the aqueous cleavage of the Ge-Si bond of GeH(OH)2-SiH3 (a cluster model of SiGe) by OH⁻ with N(CH3)4⁺, 3 further explicit waters, etchant at 1 mol/L, its parts already together, associative path | r2SCAN-D4/SMD//B3LYP-D4 (remark: this method missed its lab check; ωB97M-V's barriers for Ge and SiGe are far above those from measured etch rates) | Gibbs energy barrier at 25 °C (largest rise from the reactants or any minimum reached first): 78.2 kJ/mol | log10 of the Eyring rate per bond in s⁻¹ (25 °C, 1 mol/L of preassociated etchant): -0.9
reaction intermediate for cleavage of the Ga–N bond in GaF$_{2}$(H$_{2}$O)-NHGa(OH)$_{2}$(H$_{2}$O) (GaN cluster model) by H$_{3}$PO$_{4}$ in aqueous solution, 3 further explicit waters, etchant at 1 mol/L, a path on which the metal first binds the new group; at this point: with the bond whole and a new group other than water on the metal | B3LYP-D4/C-PCM | Ga-N distance (bond to the leaving group): 2.012 Å
a-In-Ga-Zn-O (In:Ga:Zn = 2:1:3) containing an O_i defect, at a site where it rests at charge 0 as a peroxide ion, with O bonded to Zn at 1.98 Å, Zn at 2.06 Å, Zn at 2.07 Å, and O bonded to Zn at 1.92 Å, In at 2.20 Å | r2SCAN meta-GGA (remark: a learned potential made the glass; not checked against measurements, and a related check on crystals missed; the RPA puts such levels lower in energy; one site in one model) | transition level below conduction band (0/-2): 0.68 eV
α-cristobalite SiO2(101) with 4.9 single silanols per nm², reaction O-Ti(C5H5)(NMe2)2* + O3 → O-Ti(NMe2)2(C5H5O3)* (oxidant's insertion; following O-H* + TiCp(NMe2)3 → O-Ti(C5H5)(NMe2)2* + HNMe2; the grafted Ti is bonded to one O of the surface), 1.63 nm² cell | r2SCAN+rVV10 (remark: not checked against measurements; a higher saddle may lie on the way; one determinant describes ozone poorly) | transition-state energy (relative to the separated reactants): -0.29 eV | reverse barrier: 0.72 eV